Calculated properties

Within DD-PBE0 on HSE06 geometries, a H interstitial in monoclinic hafnium oxide in #14 (charge 0, spin 1/2, about C1 symmetry, nucleus: O with 4 Hf at 2.14 to 2.26 Å, 2.47 Å from the atom with the most spin) (remark: this charge is never the stable one; the sign means little, as η is near 1) is found to have an e²qQ/h for ¹⁷O of 0.67 MHz.
Within DD-PBE0 on HSE06 geometries, a complex of Cl replacing O and an O vacancy defect in monoclinic zirconia in #14 (charge -2, spin 1/2, on the O site with 4 Zr at a mean 2.21 Å and the O site with 3 Zr at a mean 2.09 Å, about C1 symmetry, nucleus: O with 4 Zr at 2.14 to 2.30 Å, 2.3 Å from the atom with the most spin) (remark: the sign means little, as η is near 1) is found to have an e²qQ/h for ¹⁷O of 0.53 MHz.
Cu on Si's site in α-quartz SiO2 in P3221 (charge +1, spin 2, about C2 symmetry, nucleus: O with 2 Si at 1.59 to 1.63 Å, 4.22 Å from the atom with the most spin, mean of 2 alike) was studied in r2SCAN on HSE06 geometries (remark: a lower, rearranged state exists), where its e²qQ/h for ¹⁷O equals -4.59 MHz and its local spin population from Voronoi analysis equals 0.063 electrons.
Al on Zn's site next to interstitial O in InGaZnO4 in P2/m (Ga and Zn ordered in rows, charge 0, spin 1/2, about C1 symmetry, nucleus: O with 1 Al at 1.82 Å, 1 Ga at 1.82 Å, 1 O at 2.05 Å and 1 Zn at 2.24 Å, part of the defect, 2.05 Å from the atom with the most spin) was studied in r2SCAN on HSE06 geometries (remark: this charge is never the stable one; the sign means little, as η is near 1), where its e²qQ/h for ¹⁷O equals -5.20 MHz.